PBEsol gives a (100) film of Pd2In3 (about 11 Å thick, with Sn for the outermost In) a nearest-neighbor distance averaged over all atoms of 2.701 Å, a thickness d from the bottommost to the topmost atom of 9.670 Å and a separation between a replacement atom and the closest atom in the rest of the thin film of 2.756 Å.
r²SCAN predicts that TiNb$_2$(101) (I4/mmm, No. 139) (12.4 Å thick film) has a nearest-neighbor distance averaged over all atoms of 2.705 Å, a film thickness (nucleus to nucleus) of 10.93 Å and a min. internuclear distance of 2.576 Å.
HSE06 predicts that a (001) slab of TlCl (thallous chloride) (Fm$\bar{3}$m, No. 225) (12.7 Å thick film) has a nearest-neighbor distance averaged over all atoms of 2.996 Å, a film thickness (nucleus to nucleus) of 9.840 Å and a min. internuclear distance of 2.992 Å.
r²SCAN predicts that the (110) surface of Y2AuZn (Fm-3m) (10.0 Å film) has a nearest-neighbor distance averaged over all atoms of 2.949 Å, a film thickness (nucleus to nucleus) of 7.706 Å and a min. internuclear distance of 2.904 Å.
r²SCAN predicts that MgRh$_2$Si(001) (Cmcm, No. 63) (14.0 Å thick film) has a nearest-neighbor distance averaged over all atoms of 2.429 Å, a film thickness (nucleus to nucleus) of 13.23 Å and a min. internuclear distance of 2.273 Å.
r²SCAN predicts that the (010) surface of Ca4AuSnN2 (Amm2) (7.0 Å film) has a nearest-neighbor distance averaged over all atoms of 2.378 Å, a film thickness (nucleus to nucleus) of 5.649 Å and a min. internuclear distance of 2.159 Å.
r²SCAN gives the (110) surface of IrCuO4 (I41md) (8.8 Å film) a nearest-neighbor distance averaged over all atoms of 1.834 Å, a film thickness (nucleus to nucleus) of 9.594 Å and a min. internuclear distance of 1.716 Å.
r²SCAN predicts that Co$_5$Pt$_4$(110) (I4/mmm, No. 139) (11.1 Å thick film) has a nearest-neighbor distance averaged over all atoms of 2.492 Å, a film thickness (nucleus to nucleus) of 9.164 Å and a min. internuclear distance of 2.427 Å.
r²SCAN predicts that Hf$_6$FeNi(100) (I4/mmm, No. 139) (6.7 Å thick film) has a nearest-neighbor distance averaged over all atoms of 2.714 Å, a film thickness (nucleus to nucleus) of 4.422 Å and a min. internuclear distance of 2.577 Å.
r²SCAN predicts that the (0 1 0) RuNiLa₂O₆ surface (P2₁/c) (film thickness 5.6 Å) has a nearest-neighbor distance averaged over all atoms of 2.014 Å, a film thickness (nucleus to nucleus) of 4.926 Å and a min. internuclear distance of 1.869 Å.
r²SCAN predicts that the (010) surface of Ti5TaCo6 (Cmmm) (18.8 Å film) (remark: doubtful) has a nearest-neighbor distance averaged over all atoms of 2.551 Å, a film thickness (nucleus to nucleus) of 17.13 Å and a min. internuclear distance of 2.403 Å.
HSE06 predicts that the (010) surface of Rb2AgTaS4 (Fddd) (10.1 Å film) has a nearest-neighbor distance averaged over all atoms of 2.564 Å, a film thickness (nucleus to nucleus) of 9.325 Å and a min. internuclear distance of 2.270 Å.